First-principles data

trigonal Mn6Hg2S7Se (space group P3m1) by MACE-MPA-0 (machine-learned potential) (remark: not the ground state) → ΔEf -0.42 eV/atom
CsCl-type FeCo by hybrid DFT (HSE06) (remark: doubtful: it includes the strain energy of another functional's geometry) → ΔEf -0.41 eV/atom
orthorhombic ordered AlP0.875As0.125 (space group Fmm2) by DFT-PBEsol → ΔEf -0.56 eV/atom
monoclinic Sn2Cu2Ag4SOTe6 (space group Cm) by DFT-PBEsol → ΔEf -0.13 eV/atom
Pt3CuNi4 (space group Pmm2) by hybrid DFT (HSE06) (remark: doubtful) → ΔEf -0.24 eV/atom
trigonal Zr2Ti3SSe9 (space group P3m1) by rev-vdW-DF2 → ΔEf -1.25 eV/atom
tetragonal Mn3Sr2Sb2O2 (space group I4/mmm), FM state by DFT-PBEsol → ΔEf -1.14 eV/atom
orthorhombic SnClI (space group Pnma) by rev-vdW-DF2 → ΔEf -1.02 eV/atom
tetragonal VTaTi2N2 (space group P4mm) by r2SCAN+rVV10 → ΔEf -1.33 eV/atom
tetragonal RbCs2SbF6 (space group I4/m) by hybrid DFT (HSE06) (remark: doubtful: it includes the strain energy of another functional's geometry) → ΔEf -2.66 eV/atom
tetragonal Al5CoRu5Mo (space group I-4m2) by OFR2 (remark: doubtful: it includes the strain energy of another functional's geometry) → ΔEf -0.58 eV/atom
Mn6Ga2Al (space group C2/m) by hybrid DFT (HSE06) (remark: doubtful: it includes the strain energy of another functional's geometry) → ΔEf 0.04 eV/atom
CdSr4O5 (space group C2/m) by DFT (r2SCAN) → ΔEf -2.65 eV/atom
AgAsSeS (space group R3m) by PET-OMAD-S (machine-learned potential) → ΔEf -0.09 eV/atom
trigonal MoTiS2Te2 (space group P3m1) by SCAN (remark: doubtful: it includes the strain energy of another functional's geometry) → ΔEf -0.78 eV/atom
TaNb2Si6 (space group I212121), I212121 order with 33% unlike pairs by vdW-DF-cx (remark: doubtful: it includes the strain energy of another functional's geometry) → ΔEf -0.58 eV/atom
LiCdI3 (space group C2/m) by SCAN (remark: doubtful: it includes the strain energy of another functional's geometry) → ΔEf -1.07 eV/atom
tetragonal InAlMn2N (space group P4/mmm) by RPA@PBEsol (remark: doubtful: it includes the strain energy of another functional's geometry) → ΔEf -0.07 eV/atom
cubic AlNi2Mg (space group Fm-3m) by DFT-PBEsol → ΔEf -0.40 eV/atom
trigonal Co2MgF6 (space group P-31m) by vdW-DF-cx (remark: doubtful: it includes the strain energy of another functional's geometry) → ΔEf -2.32 eV/atom
tetragonal PdNi5 (space group P4/mmm) by PET-OMat-S (machine-learned potential) → ΔEf 0.03 eV/atom
FeCoIn (space group I4mm) by DFT-PBEsol → ΔEf 0.12 eV/atom
triclinic C13H17I2N5O2Pt (space group P-1) by BEEF-vdW (remark: doubtful: it includes the strain energy of another functional's geometry) → ΔEf -0.16 eV/atom
monoclinic PtHf2Si2 (space group C2/m) by DFT-PBEsol → ΔEf -1.01 eV/atom